Calculated properties

r2SCAN run on zirconium titanium molybdenum germanide (ZrTi₂MoGe₈) [C222] finished: average distance d_avg from Mo to the 10 nearest atoms = 2.773 Å
r2SCAN run on barium molybdenum tungsten selenide (BaMoW₂Se₃) [P2₁/m] finished: average distance d_avg from Mo to the 10 nearest atoms = 2.709 Å, average distance d_avg from W to the 10 nearest atoms = 2.707 Å
r2SCAN run on ordered Mo₀.₅W₀.₅Pt₂Si₃ [Pm] finished: average distance d_avg from Mo to the 10 nearest atoms = 2.669 Å, average distance d_avg from W to the 10 nearest atoms = 2.672 Å